formula  case  theory  shortest H-Si distance from the solute [Å]  Bader charge of the H solute [e]  Hirshfeld magnetic moment of the H solute [μB]  Voronoi volume of the H solute [Å³]
interstitial H at the Σ5 (310)[001] symmetric tilt grain boundary in diamond-cubic Si  most stable site, charge 0, one solute atom per 0.94 nm²  r²SCAN  1.61  -0.63  0.02  19.0